Q: What does r2SCAN+rVV10 give for In4MgPbTe4I4 in No. 156?
A: The formation enthalpy is -0.66 eV atom⁻¹.

Task: estimate the r2SCAN+rVV10 result for C2H6ON2 in P21/c.
Answer: formation enthalpy -0.43 eV atom⁻¹

Q: What does r²SCAN give for Zr6In2C3S6 in No. 148?
A: The formation enthalpy is -1.31 eV atom⁻¹.

Q: What does r²SCAN give for SnSc17Se18S18 in No. 2?
A: The formation enthalpy is -1.62 eV atom⁻¹.